orthorhombic Al3Ni (No. 62), 0.2 at.% excess Al by PBEsol + transition-state theory with r2SCAN vibrations (remark: the same calculation in r2SCAN missed its lab check on diffusion in compounds; leaves out a mechanism that could be faster; a lower path may exist) => Arrhenius activation energy at 300 °C of the net-transport (not tracer) diffusivity of Ni (along c) 2.61 eV, log10 of the net-transport (not tracer) diffusivity of Ni in cm²/s at 100 °C (along c) -37.5, log10 of the net-transport (not tracer) diffusivity of Ni in cm²/s at 300 °C (along c) -25.1, log10 of the net-transport (not tracer) diffusivity of Ni in cm²/s at 400 °C (along c) -21.7